## (211) nickel digermanide surface [Fm-3m, #225], non-spin-polarized
r2SCAN results
E_vac − EF: 4.68 eV

## (11-20) ScSn2 surface [P6222, #180]
r2SCAN results
E_vac − EF: 3.75 eV

## (100) HfTa2C2 surface [Fddd, #70]
r2SCAN results
E_vac − EF: 3.78 eV

## BaCu2P4 [Fddd], (100) surface
r2SCAN results
E_vac − EF: 4.10 eV